crystal; space group; system; functional; in-plane ρ_0 × λ (⊥ c) [10⁻¹⁶ Ω m²]; ρλ product along [001] [10⁻¹⁶ Ω m²]; strain-induced change in total energy [meV/atom]; mean in-plane stress σ_∥ (positive = tensile) [GPa]
rock-salt YSe; No. 225; (001) plane strained biaxially by +2%; DFT-r2SCAN; 11.20; 10.50; 12.73; 3.974